rhombohedral FeF₃ (space group No. 167), biaxially strained by +3% in the (0001) plane / r2SCAN / magnetic moment: 0.00 μB per atom
SnVAs₂Cl₂ (space group No. 10), under 0.5 GPa pressure / r2SCAN+rVV10 / magnetic moment: 0.24 μB per atom
CoIr₂Ru (space group No. 12), biaxially strained by +0.8% in the (001) plane / WC / magnetic moment: 0.33 μB per atom
Ag₂AuCo (space group No. 25), fixed IrAuAg₂ cell / PBE / magnetic moment: 0.45 μB per atom
Co₃Pt₃MoTi (space group No. 115) / revTPSS / magnetic moment: 0.19 μB per atom
CoPt2Cu (space group R3m) / PBEsol / magnetic moment: 0.55 μB per atom
Sc2TiNbAg4 (space group Pmm2) / r2SCAN / magnetic moment: 0.21 μB per atom
MnLaPS (space group No. 129), under 8 GPa pressure / PBEsol / magnetic moment: 0.42 μB per atom